Calculated properties

| compound | symmetry | functional | result |
|---|---|---|---|
| V₅O₁₂ | C2, No. 5 | r2SCAN+U shifted to the HSE06 gap | b-axis refractive index at 589 nm 2.70; n (λ = 589 nm, E nearly ⊥ ab) 2.70; index of refraction at 4° to the a-axis for a wavelength of 589 nm 4.19 |
| Sr₂FeGe₂O₇ | P2₁2₁2, No. 18 | r2SCAN+U shifted to the HSE06 gap | na(589 nm) 1.78; b-axis refractive index at 589 nm 1.78; nc(589 nm) 1.81 |